Calculated properties

Within hybrid DFT (HSE06), the (Ge_Si–C_O) defect complex in α-quartz SiO2 (charge 0, spin 1, about C1 symmetry, nucleus: O with 2 Si at 1.61 to 1.62 Å, 2.78 Å from the atom with the most spin) is found to have a spin-up minus spin-down p occupation in the atom's PAW sphere of 0.024 electrons.
The point defect N_Al in wurtzite AlN (charge -3, spin 1/2, about C1 symmetry, nucleus: N with 1 N at 1.34 Å and 2 Al at 1.81 Å, 1.34 Å from the atom with the most spin) was studied in hybrid DFT (HSE06), where its spin-up minus spin-down p occupation in the atom's PAW sphere equals 0.256 electrons.
Within hybrid DFT (HSE06), the point defect C_Al in α-Al2O3 (R-3c) (charge +3, spin 1, about C1 symmetry, nucleus: O with 3 Al at 1.88 to 2.00 Å, with the most spin, mean of 2 alike) is found to have a spin-up minus spin-down p occupation in the atom's PAW sphere of 0.618 electrons.
The (V_O–Ti_Hf) defect complex in monoclinic HfO2 (charge +1, spin 1/2, on the O site with 3 Hf at a mean 2.08 Å, about C1 symmetry, nucleus: O with 1 Ti at 1.96 Å and 2 Hf at 2.09 to 2.15 Å, 1.96 Å from the atom with the most spin) was studied in hybrid DFT (HSE06), where its spin-up minus spin-down p occupation in the atom's PAW sphere equals -0.011 electrons.
The (H_i–F_O) defect complex in ordered Hf0.5Zr0.5O2 (Pc) (polar orthorhombic phase, Hf and Zr in alternate (001) planes, charge +1, spin 1/2, on the O site with 1 Hf and 2 Zr at a mean 2.11 Å, about C1 symmetry, nucleus: O with 2 Zr at 2.02 to 2.22 Å and 1 Hf at 2.08 Å, 2.22 Å from the atom with the most spin) was studied in hybrid DFT (HSE06) (remark: this charge is never the stable one), where its spin-up minus spin-down p occupation in the atom's PAW sphere equals 0.012 electrons.
Within hybrid DFT (HSE06), the (V_N–P_Si) defect complex in β-Si3N4 (charge +1, spin 1/2, on the N site with 3 Si at a mean 1.74 Å, about C1 symmetry, nucleus: N with 1 P at 1.68 Å and 2 Si at 1.75 to 1.77 Å, 1.68 Å from the atom with the most spin) (remark: this charge is never the stable one) is found to have a spin-up minus spin-down p occupation in the atom's PAW sphere of 0.026 electrons.
Al on Ga's site next to interstitial F in InGaZnO4 (P2/m) (Ga and Zn ordered in rows, charge 0, spin 1/2, about C1 symmetry, nucleus: O with 1 Ga at 1.83 Å, 1 Al at 2.07 Å and 1 Zn at 2.20 Å, with the most spin) was studied in hybrid DFT (HSE06), where its spin-up minus spin-down p occupation in the atom's PAW sphere equals 0.590 electrons.
Within hybrid DFT (HSE06), the point defect Ga_Ti in rutile (TiO2) (charge +1, spin 1, about Cs symmetry, nucleus: Ti with 6 O at 1.84 to 2.13 Å, 2.13 Å from the atom with the most spin, mean of 2 alike) is found to have a spin-up minus spin-down p occupation in the atom's PAW sphere of -0.003 electrons and an integrated d spin density inside the atomic PAW sphere of -0.019 electrons.
Within hybrid DFT (HSE06), the (V_Ga–Si_Ga) defect complex in hexagonal GaN (charge +1, spin 3/2, about C1 symmetry, nucleus: N with 3 Ga at 1.93 to 1.94 Å, with the most spin) (remark: a state with opposed spins is lower; the ground state is unsure) is found to have a spin-up minus spin-down p occupation in the atom's PAW sphere of 0.549 electrons.
Within hybrid DFT (HSE06), N on O's site in wurtzite ZnO (P63mc) (charge +1, spin 1, about C1 symmetry, nucleus: O with 4 Zn at 1.96 to 1.99 Å, 3.15 Å from the atom with the most spin) (remark: this charge is never the stable one) is found to have a spin-up minus spin-down p occupation in the atom's PAW sphere of 0.035 electrons.
The point defect Cu_In in bixbyite In2O3 (Ia-3) (charge +1, spin 3/2, on the In site with 6 O at a mean 2.18 Å, about C1 symmetry, nucleus: O with 1 Cu at 2.08 Å and 3 In at 2.16 to 2.22 Å, 2.08 Å from the atom with the most spin) was studied in hybrid DFT (HSE06) (remark: the ground state is unsure), where its spin-up minus spin-down p occupation in the atom's PAW sphere equals 0.133 electrons.